Calculated properties

Q: What does r2SCAN+rVV10 give for AlPtZr (P6̄2m, No. 189)?
A: The energy of formation is -1.12 eV per atom.